crystal & space group & method & result \\
\hline
monoclinic Cs$_{3}$CuCd$_{2}$Cl$_{9}$ & C2/m, monoclinic & r2SCAN+U+rVV10 & 3p orbital population per Cl atom (occupied states) 5.7; centroid of the occupied Cl 3p PDOS (E$_{VBM}$ = 0) -1.52 eV \\
tetragonal Ba$_{2}$PdZn$_{3}$Sn$_{4}$ & P$\bar{4}$m2, tetragonal & r2SCAN meta-GGA & DOS at E$_{F}$ with SOC 0.41 per eV per atom \\